Task: estimate the TASK result for In on the As site near the interface of HfO2 on In-terminated InAs(001) (site 8.2 Å inside InAs from interface 1, where the upper (001) face of InAs, terminated by cations, meets HfO2, with 4 In nearest neighbours) (remark: one site in one model; shallow levels aren't counted).
Answer: equilibrium charge state with E_F = E_VBM of InAs 1 e and stable charge state at the CBM of InAs -1 e